Computed values

La12CoAuIn4 (P-62m) | PET-OMat-S (machine-learned potential) | C44: 16.68 GPa | VRH Poisson's ratio: 0.329 | polycrystalline longitudinal elastic wave velocity vl: 2.837 km s⁻¹ | polycrystalline transverse sound velocity: 1.434 km s⁻¹ | Debye temperature from elastic constants: 150.9 K
AgPdY₂ (Fm3̄m, cubic), keeping the Sc₂PdAg lattice | DFT-PBEsol | C44: 60.68 GPa | VRH Poisson's ratio: 0.395 | polycrystalline longitudinal elastic wave velocity vl: 4.988 km s⁻¹ | polycrystalline transverse sound velocity: 2.078 km s⁻¹ | Debye temperature from elastic constants: 265.4 K
Al₂YLaO₆ (P4/mmm, tetragonal) | MACE-MPA-0 (machine-learned potential) | C44: 136.0 GPa | VRH Poisson's ratio: 0.238 | polycrystalline longitudinal elastic wave velocity vl: 7.817 km s⁻¹ | polycrystalline transverse sound velocity: 4.583 km s⁻¹ | Debye temperature from elastic constants: 686.8 K
PtNaO₆I (P312, trigonal) | MACE-MPA-0 (machine-learned potential) | C44: 15.41 GPa | VRH Poisson's ratio: 0.245 | polycrystalline longitudinal elastic wave velocity vl: 3.752 km s⁻¹ | polycrystalline transverse sound velocity: 2.181 km s⁻¹ | Debye temperature from elastic constants: 299.4 K